First-principles data

[r2SCAN] IrO2 [P42/mnm], dissolved Sc, rich limits set by the pure elements or spontaneous vacancies, ignoring other compounds (remark: this method missed its lab check): activation energy for Ir-vacancy-mediated diffusion at equilibrium under Ir-rich conditions, referenced to the most stable site = 8.69 eV, O-rich equilibrium activation enthalpy of diffusion via V_Ir, with its most stable site as the zero of energy = 5.83 eV
[HSE06] orthorhombic antimony triselenide, vanadium atom occupying a Sb lattice site, 4c site, 5-fold coordinated by selenium, average site–Se distance 2.84 Å: distance between V and its nearest neighbor Se in the -2 charge state = 2.62 Å, vanadium displacement from the lattice site in the -2 charge state = 0.27 Å
[G0W0@ωB97X-D3(BJ)//ωB97X-D3(BJ)] gaseous Se(iPr)Cl, name: chloro(isopropyl)selenium (remark: not checked against measurements): binding energy of occupied level 12, counted from the highest, with levels of like energy grouped = 21.6 eV, binding energy of occupied level 13, counted from the highest, with levels of like energy grouped = 22.8 eV, binding energy of occupied level 14, counted from the highest, with levels of like energy grouped = 25.2 eV, binding energy of occupied level 15, counted from the highest, with levels of like energy grouped = 26.2 eV
[r2SCAN molecular dynamics] clean m-HfO₂(1̄11), one impact of a neutral 25 eV Br atom, θ = 0°, aim point 0.1 Å from the topmost Hf atom, impact parameters 1.69 Å to O at the top and 0.10 Å to Hf at 0.9 Å below the top, T = 0 K, depth positive below the host's topmost atom and negative above (remark: the total energy wasn't well conserved; one trajectory, not a mean): total kinetic energy of the slab atoms after 53.3 fs = 17.72 eV, total kinetic energy of the slab atoms after 72.8 fs = 14.63 eV, total kinetic energy of the slab atoms after 92.2 fs = 10.10 eV, total kinetic energy of the slab atoms after 113.1 fs = 6.86 eV, total kinetic energy of the slab atoms after 134.4 fs = 6.85 eV, total kinetic energy of the slab atoms after 174.4 fs = 6.10 eV
[optB86b-vdW on r2SCAN geometries] rhodium silicide (RhSi) [Pnma], Sc atom occupying a Rh lattice site (ScRh) (remark: not checked against measurements): heat of solution of scandium (references: bulk Sc and bulk Rh) = 1.03 eV
[PBEsol] perovskite phase of NaTaO₃, (111)-oriented film under -2% biaxial strain, space group P21/c, pseudocubic axes with a ≤ b ≤ c, single domain, 0 K, constant strain (remark: the same calculation in r2SCAN+rVV10 missed its lab check; the soft mode is very sensitive to the pseudopotentials): minimum eigenvalue of the total (electronic + ionic) dielectric tensor = 90.2, intermediate principal component of the diagonalized static dielectric tensor = 96.1, highest principal value of the static permittivity tensor = 149
[HSE06-D3(BJ)//r2SCAN+rVV10 with a ωB97M-V cluster correction] β-Si₃N₄(0001) slab covered with 6.0 F/nm² and 6.0 NH/nm², etch step (*N)2SiF2 + HCl(g) → (*N)SiClF2 + *NH (HCl breaking the Si-N back bond; once the site has reacted with 1 HF; the site also has a dative bond to *NH2), 1.50 nm² supercell (remark: r2SCAN+rVV10 missed its lab check on barriers; other bonds change too): reverse activation energy = 3.00 eV
[r2SCAN-D4/SMD//B3LYP-D4] aqueous Ta–O cleavage reaction between NH₂OH (reacting at its O site) and TaO(OH)₂-OTaO(OH)₂ (a molecular model of Ta₂O₅), 3 additional explicit waters, etchant concentration 1 mol/L, via initial coordination of the entering group to the metal (remark: this method missed its lab check; the change with temperature is unreliable; the metal has fewer neighbors than in many solids, so may react far more easily than its film; the metal may hold too few waters; ωB97M-V's barriers on metals are below measured ones; forms with a further bridge, which can be much lower, were left out): log10 of the Eyring rate constant per bond (s⁻¹) at 80 °C and 1 M etchant = 3.7
[RPBE-D3//r2SCAN+rVV10] HBr adsorbed on fluorinated monoclinic ZrO₂(001) with 7.5 bridging F per nm², molecular adsorption, coverage 0.93 nm⁻² (remark: not checked against measurements; at best metastable, as a reacted form is lower in r2SCAN+rVV10): adsorbate binding energy E_b (more negative = stronger binding) = -0.40 eV
[optB88-vdW//rev-vdW-DF2] reaction Cu(P(CH3)3)(acac)(g) + 1/2 [Al(N(CH3)2)3]2(g) → Cu(s) + Al(N(CH3)2)2(acac)(g) + P(CH3)3(g) + CH3NCH2(g) + 1/2 H2(g), acac: acetylacetonate (remark: this method missed its lab check, putting depositions too far uphill): ΔE_el for the reaction = 0.28 eV, reaction free energy ΔG(T = 200 °C, p_i = 1 bar for each gas) = -1.42 eV, reaction free energy ΔG(T = 300 °C, p_i = 1 bar for each gas) = -1.72 eV, reaction free energy ΔG(T = 400 °C, p_i = 1 bar for each gas) = -2.02 eV
[transition-state theory with Eckart tunneling on CCSD(T)//ωB97X-D3(BJ)] the gas-phase protolysis Ti(OH)2Br2 + H2O → Ti(OH)3Br + HBr (remark: the same calculation in ωB97M-V missed its lab check on rates; its basis overbinds saddles with such heavy atoms, so the barrier is probably too low): log₁₀[k_∞(100 °C)/(cm³ molec⁻¹ s⁻¹)] = -17.7, log₁₀[k_∞(200 °C)/(cm³ molec⁻¹ s⁻¹)] = -16.8, log₁₀[k_∞(300 °C)/(cm³ molec⁻¹ s⁻¹)] = -16.3, log₁₀[k_∞(400 °C)/(cm³ molec⁻¹ s⁻¹)] = -15.8
[r2SCAN ΔSCF on HSE06 geometries] nitrided SiO₂ on Si₀.₇₅Ge₀.₂₅(110) strained to the Si lattice constant, O atom (bonded to 2 Si at 1.61 to 1.64 Å with an angle of 159°; 3.1 Å from the defect's centre; 0.7 Å into the amorphous SiO2 from the interface) at a Si dangling bond (backed by two Si and one Ge) (charge 0; spin moment 1 μB; 0.7 Å into the Si0.75Ge0.25 from the interface) in a stack (remark: atoms' shifts narrowly missed their lab check; one small model of the interface; the mean of any spin-split line): O 1s CLS vs. mean BE inside defect-free a-SiO₂ = -0.94 eV
[HISS + one-dimensional multiphonon theory with HSE06 coupling] β-gallium(III) oxide, Cd atom occupying a Ga lattice site (CdGa), Ga site surrounded by 6 O atoms averaging 2.00 Å away, m_tot(q = 0) = 1 μB, m_tot(q = -1) = 0 μB (remark: the host also self-traps holes; from an extrapolated curve; near or past the s-wave limit, so it only shows fast capture; such values missed their lab check badly, and real capture can be far faster): direct MPE hole capture cross section at 300 K (initial charge -1) = 3e-13 cm²
[r2SCAN+rVV10] clean (101̄0)-oriented GaN surface, surface N atom (bonded to 3 Ga, and to Ru of the adsorbate; 0.1 Å below the adsorbate-free surface's top heavy atom) beside reacted RuO4 (split into O3Ru (on Ga and N) and O (on Ga)), coverage 1.01 × 10¹⁴ cm⁻² (remark: other products may be lower): d_min(N–Ga) = 1.91 Å, longest N-Ga bond distance = 1.94 Å, nitrogen–ruthenium bond distance to the adsorbate = 2.13 Å
[DD-r2SCAN] sphalerite zinc selenide, interstitial H atom (Hᵢ), spin magnetic moments of 1 and 0 μB in charge states 0 and -1, respectively (remark: one charge is never the lowest (negative U); such values missed their lab check): E_em^vert (e⁻ capture, initial q = 0) = 0.35 eV, vertical photoionisation energy for electron release from charge state -1 = 2.33 eV, E_em for hole capture at q = -1 (vertical, if radiative) = 0.48 eV, vertical optical transition energy for hole ionization at q = 0 = 2.46 eV
[r2SCAN+rVV10] a-SiO₂ (4.1 OH/nm²), band of the bend of OH bonded to Si (the 3rd highest in wavenumber of 3 such; one mode per cell) at the reacting site after the step O-H* + Hf(NEtMe)4 → O-Hf(NEtMe)3* + HNEtMe, 1.5 nm² supercell (remark: one small patch, and a learned potential made the glass; the product may have lower forms): portion of the band attributable to the stated motion = 54 %
[HSE06] MgO [Fm-3m], Au on Mg's site, net spin 0 μB at charge +3 and 1 μB at charge +2: (3+/2+) CTL above the VBM = 0.75 eV, (3+/2+) CTL below the CBM = 5.79 eV
[RPBE on r2SCAN geometries] added Ru atom in a-Ta₅₀N₃₂O₁₈, atom relaxed after insertion at the largest voids, unweighted mean over sites (remark: not checked against measurements; a learned potential made the glass; an estimate, as the glass settled further at some sites; the glass settled further at some sites): incorporation energy with respect to bulk Ru = 0.96 eV
[harmonic transition-state theory on RPBE//rev-vdW-DF2] *AlF₂ → *AlF + *F on NiAl(100) (Al-terminated): lg(k_fwd/s⁻¹) at 200 °C = 9.2, lg(k_fwd/s⁻¹) at 300 °C = 9.9, lg(k_fwd/s⁻¹) at 400 °C = 10.3, 300 °C reverse rate constant per site at unit coverages, log10(k/s⁻¹) = 5.0
[r2SCAN ΔSCF on r2SCAN+rVV10 geometries] bare TiN(100), C atom (bonded to 2 H and 2 C; one of 2 alike) of intact adsorbed BuSH, coverage 0.86 per nm² (remark: not checked against measurements; the hole is probably overscreened in this small cell): core-level C 1s binding-energy shift (relative to C bonded to 2 H and 2 C in gaseous BuSH, the lower in binding energy of 2 such, after adding the adsorbate-free surface's work function) = -1.40 eV, initial-state part of the C 1s shift (relative to C bonded to 2 H and 2 C in gaseous BuSH, the lower in binding energy of 2 such, after adding the adsorbate-free surface's work function) = 0.34 eV, final-state (screening) part of the C 1s shift (relative to C bonded to 2 H and 2 C in gaseous BuSH, the lower in binding energy of 2 such, after adding the adsorbate-free surface's work function) = -1.74 eV
[PBEsol] clean Rh(111) surface, band of the symmetric C-H stretch of CH2 bonded to C and Rh (mixed with the antisymmetric C-H stretch of CH3 bonded to C; symmetric C-H stretch of CH3 bonded to C; one mode per cell) at the reacting site after the step ZnEt2 → ZnEt* + Et*, 1.0 nm² supercell (remark: not checked against measurements; the product may have lower forms): out-of-plane IR intensity per cell = 0.2 km/mol
[LAK on r2SCAN geometries] amorphous indium gallium zinc oxide with an atomic ratio of In:Ga:Zn = 1:3:6, O atom (bonded to 2 In and 1 Zn at 1.91 to 2.08 Å), quenched sample no. 8, free of defects (remark: such values missed their lab check; a learned potential made the glass): ¹⁷O NMR quadrupolar coupling parameter C_Q = 4.16 MHz
[PBEsol ΔSCF on r2SCAN geometries] monoclinic HfO2(001) between TiN(111) electrodes, Hf atom (bonded to 5 O at 1.97 to 2.23 Å; bonded to the added O; 2.6 Å into the monoclinic HfO2(001) from the electrode's outer plane) at interstitial O (0.9 Å outside the electrode's outer plane) in a stack (remark: atoms' shifts narrowly missed their lab check; one small model of the interface; a final state screened by an electron from the metal, up to 1 eV under the poorly screened one; the oxide's binding energies are probably too high): Hf 4f XPS binding energy difference (solid vs. Fermi level minus gas-phase HfF₄ vs. vacuum level) = -9.23 eV
[r2SCAN] Zn/Ge co-doped zinc-blende GaN (4.17% Zn and 4.17% Ge, as fractions of cation sites), no applied stress, one SQS realization with cell contents Ga₄₄Zn₂Ge₂N₄₈ (remark: not checked against measurements): energy above the wurtzite phase = 19.5 meV per formula unit
[r2SCAN+rVV10] OH-terminated amorphous InGaZnO₄ (6.9 OH nm⁻²), C atom (bonded to H and 2 C, and to Zn of the surface) of intact adsorbed Pt(MeCp)Me3, coverage 0.86 × 10¹⁴ cm⁻² (remark: one small patch, and a learned potential made the glass; the surface is metastable, as it has a lower form; partly dissociated, with a bond stretched by over 18%; a bond of the surface opens): bonded C–H distance = 1.09 Å, shortest C-C bond distance = 1.42 Å, max. C-C bond distance = 1.45 Å, adsorbate–substrate bond distance d(C–Zn) = 2.23 Å, height along the surface normal, measured from the adsorbate-free slab's topmost heavy atom = 0.9 Å
[HSE06] P21/c Hf₀.₅Zr₀.₅O₂ with 6.25% of the cations replaced by Ca and 12.5% by Ta, no applied stress, one SQS realization with cell contents Hf₁₃Zr₁₃Ta₄Ca₂O₆₄ (remark: not checked against measurements): shortest axis of the pseudocubic unit cell = 5.137 Å, intermediate pseudocubic lattice parameter = 5.185 Å, long-axis lattice parameter of the pseudocubic cell = 5.308 Å
[r2SCAN+rVV10] clean Ru(0001) surface, band of the antisymmetric C-H stretch of CH3 bonded to In (4 modes per cell) at the reacting site after the step InMe3 → InMe2* + Me*, 1.0 nm² supercell (remark: the product may have lower forms): bond length averaged over the stretching bonds = 1.092 Å, k_∥ (Cartesian, interatomic, along the bond) = 30.8 eV/Å²
[r2SCAN] vanadium aluminum carbide (V₂AlC) [P6₃/mmc], Sb atom occupying a vanadium lattice site (Sb_V) (remark: not checked against measurements): heat of solution of antimony (references: bulk Sb and bulk V) = 5.43 eV
[r2SCAN-D4//ωB97X-D3(BJ)] the gas-phase reaction Mo(cyclo[CH2CHCHCHCHCHCH])(CO)2 + Si(OH)(CH3)(OSiH3)2 → MoH(cyclo[CH2CHCHCHCHCHCH])(OSi(CH3)(OSiH3)2)(CO)2, second reactant: a molecular model of a silanol beside a methyl; surface modeled: a low-k organosilicate (remark: not checked against measurements; the path may end in a higher isomer of the product): ΔH of reaction at 298 K = -78.0 kJ/mol
[HSE06 on r2SCAN geometries] non-crystalline Ga-Zn oxide of metal composition Ga:Zn = 5:1, H atom (of a hydroxyl; nearest O at 0.968 and 2.27 Å; its O has Ga at 1.93 Å (which has 5 O), Ga at 2.11 Å (4 O)) at interstitial H (charge -1; as a hydroxyl; nearest metals Ga at 2.4 Å, Ga at 2.6 Å, Zn at 2.7 Å, Ga at 3.0 Å and Ga at 3.2 Å) (remark: such values missed their lab check, which had only other elements; a learned potential made the glass; metals trap two of the electrons; includes a lasting rearrangement of the glass): C_Q(²H) = 0.293 MHz, EFG asymmetry parameter η = 0.09
[r2SCAN-D4/SMD//B3LYP-D4] water attack on cluster-modeled InN (In(NH₂)₂(NH₃)-NHIn(NH₂)₂(NH₃)) with In-N bond rupture in aqueous solution, hydrolysis pathway, in pure water, 3 extra water molecules treated explicitly (remark: this method missed its lab check; the change with temperature is unreliable; the metal has fewer neighbors than in many solids, so may react far more easily than its film; the metal may hold too few waters; ωB97M-V's barriers on metals are below measured ones; forms with a further bridge, which can be much lower, were left out): log10(k_Eyring/s⁻¹) per bond at 80 °C in pure water = 6.5, log10(k_Eyring/s⁻¹) per bond at 160 °C in pure water = 7.6
[rev-vdW-DF2 on r2SCAN+rVV10 geometries] hydrogenated amorphous silicon carbide (a-SiC:H, 42 at.% H, Si₄₀C₄₄H₆₀ cell), reaction Si-C + H2S → Si-SH + H-C of one molecule with one Si-C bond, site: one bond selected for low TS energy, length: 1.9 Å, attacked Si neighbours: 4 C, leaving C neighbours: 4 Si, angles to the bond at C: 84°, 104°, 136° (remark: the same calculation in r2SCAN+rVV10 missed its lab check on reaction energies; the glass is a bond-switching model): E(product) − E(empty glass) − E(free molecule) = 0.67 eV